formula & case & functional & remark & result \\
\hline
the aqueous cleavage of the B-O bond of BF2-OSi(OH)3 (a cluster model of borosilicate glass) by water (helped by H3PO4) & 3 further explicit waters, etchant at 1 mol/L, associative path & ωB97M-V/SMD//B3LYP-D4 & this method missed its lab check & Eel(reactant complex) − Eel(separated reactants) -58.7 kJ mol⁻¹; electronic energy of intermediate 1 (adduct) referenced to the infinitely separated reactants -104.6 kJ mol⁻¹; Eel(TS2, 2 H transfers) − Eel(separated reactants) -78.0 kJ mol⁻¹; electronic energy ΔE of intermediate 2 (adduct) referenced to the free reactants -81.3 kJ mol⁻¹; ΔEel of the B–O bond-breaking transition state TS3 vs. separated reactants -59.5 kJ mol⁻¹; electronic energy of the product complex relative to the isolated reactants -100.8 kJ mol⁻¹ \\
reaction of the SiO₂ model cluster SiF₃-OSi(OH)₃ with two molecules of HF in water that breaks the Si–O bond & 3 more waters included explicitly, 1 mol dm⁻³ etchant with its components already associated, proceeds associatively & ωB97M-V/SMD//B3LYP-D4 & this method missed its lab check & Eel(reactant complex) − Eel(separated reactants) -43.8 kJ mol⁻¹; electronic energy ΔE of transition state 1 (hydrogen transfer and Si–F bond formation) referenced to the free reactants -35.7 kJ mol⁻¹; electronic energy of intermediate 1 (adduct) referenced to the infinitely separated reactants -75.5 kJ mol⁻¹; electronic energy of the second transition state relative to the separated reactants (Si-F forms and H transfer) -48.4 kJ/mol; electronic energy ΔE of intermediate 2 (adduct) referenced to the free reactants -83.9 kJ mol⁻¹; electronic energy of the hydrogen-transfer transition state (TS3) referenced to the infinitely separated reactants -70.3 kJ mol⁻¹ \\
Si-O cleavage by aqueous acetic acid in a Si(OSiH₃)F₂-OSiH₃ cluster representing SiO₂ & 3 additional explicit water molecules, 1 M etchant, associative mechanism & ωB97M-V/SMD//B3LYP-D4 & this method missed its lab check & Eel(reactant complex) − Eel(separated reactants) -35.8 kJ mol⁻¹; ΔE‡_el (separated reactants → TS1, Si-O bond formation) -25.3 kJ mol⁻¹; E_elec rel. to isolated reactants (INT, adduct) -29.0 kJ mol⁻¹; ΔEel(TS2, Si–O cleavage + 2 H transfers) vs. separated reactants 11.9 kJ mol⁻¹; electronic energy of the product complex relative to the isolated reactants -6.9 kJ mol⁻¹ \\
Si–N bond cleavage by HF together with H₃O⁺ in the silicon nitride cluster model Si(NH₂)F₂-NH₂ in aqueous solution & 3 more waters included explicitly, 1 mol dm⁻³ etchant with its components already associated, proceeds associatively & ωB97M-V/SMD//B3LYP-D4 & this method missed its lab check & Eel(reactant complex) − Eel(separated reactants) -47.3 kJ mol⁻¹; electronic energy ΔE of transition state 1 (hydrogen transfer and Si–F bond formation) referenced to the free reactants -44.7 kJ mol⁻¹; electronic energy of intermediate 1 (adduct) referenced to the infinitely separated reactants -134.9 kJ mol⁻¹; electronic energy ΔE of intermediate 2 (adduct) referenced to the free reactants -136.5 kJ mol⁻¹; electronic energy change from the isolated reactants to transition state 2 (hydrogen transfer) -128.7 kJ mol⁻¹; electronic energy of adduct INT3 minus the sum of the electronic energies of the isolated reactants -165.8 kJ mol⁻¹ \\
aqueous-phase Ga–O bond scission via O-attack of NH₂OH on the Ga₂O₃ model cluster Ga(OH)₂(H₂O)-OGa(OH)₂(H₂O) & 3 additional explicit water molecules, 1 M etchant, pathway in which the metal first binds the incoming group & ωB97M-V/SMD//B3LYP-D4 & this method missed its lab check; includes the metal's uptake of water; the metal may hold too few waters; forms with a further bridge, which can be much lower, were left out & Eel(reactant complex) − Eel(separated reactants) -91.2 kJ mol⁻¹; electronic energy ΔE of transition state 1 (hydrogen transfer and Ga–O bond formation) referenced to the free reactants -50.5 kJ mol⁻¹; electronic energy ΔE of intermediate 1 (bond unbroken, new ligand other than H₂O on the metal centre) with respect to the free reactants -75.5 kJ mol⁻¹; Eel(TS2, 2 H transfers) − Eel(separated reactants) -52.6 kJ mol⁻¹; IM2 electronic energy vs. isolated reactants (non-water ligand added to metal, target bond unbroken) -98.6 kJ mol⁻¹; ΔEel of the Ga–O bond-breaking transition state TS3 vs. separated reactants -67.1 kJ mol⁻¹ \\
H₃O⁺-promoted hydrolysis of the Ge–F bond of Ge(OH)₃-F in aqueous acid & 3 additional explicit water molecules, 1 M etchant, associative mechanism & ωB97M-V/SMD//B3LYP-D4 & this method missed its lab check; probably too high, as the hydronium must stay beside the bond & Eel(reactant complex) − Eel(separated reactants) -39.6 kJ mol⁻¹; ΔE‡_el (separated reactants → TS1, Ge-O bond formation) -30.2 kJ mol⁻¹; E_elec rel. to isolated reactants (INT, adduct) -48.9 kJ mol⁻¹; ΔEel(TS2, Ge–F cleavage + 2 H transfers) vs. separated reactants 4.4 kJ mol⁻¹; electronic energy of the product complex relative to the isolated reactants -18.3 kJ mol⁻¹ \\
Nb-N bond-breaking reaction in wet etching of an oxidized niobium nitride surface (modeled as the cluster NbO(OH)₂-NHNbO(OH)₂) by aqueous HF & 3 additional explicit water molecules, 1 M etchant, pathway in which the metal first binds the incoming group & ωB97M-V/SMD//B3LYP-D4 & this method missed its lab check; includes the metal's uptake of water; the metal may hold too few waters; forms with a further bridge, which can be much lower, were left out & Eel(reactant complex) − Eel(separated reactants) -121.6 kJ mol⁻¹; electronic energy change from separated reactants to the intermediate in which the metal has gained a ligand other than water and the bond is still intact -183.8 kJ mol⁻¹; electronic energy of TS2 (Nb-N bond cleavage and H transfer) relative to the separated reactants -132.8 kJ mol⁻¹; electronic energy of the product complex relative to the isolated reactants -211.5 kJ mol⁻¹ \\
aqueous cleavage of the Si-O bond of Si(OH)2-O in the ring Si(OH)2O(Si(OH)2O)2 (a cluster model of strained SiO2) by water & associative mechanism, in pure water, 3 extra water molecules treated explicitly & ωB97M-V/SMD//B3LYP-D4 & this method missed its lab check & Eel(reactant complex) − Eel(separated reactants) -71.0 kJ mol⁻¹; Eel(TS1) − Eel(separated reactants) for Si–O bond formation with 2 H transfers 4.2 kJ mol⁻¹; E_elec rel. to isolated reactants (INT, adduct) -0.9 kJ mol⁻¹; electronic energy of TS2 (Si-O bond cleavage and H transfer) relative to the separated reactants 18.5 kJ mol⁻¹; electronic energy of the product complex relative to the isolated reactants -53.8 kJ mol⁻¹ \\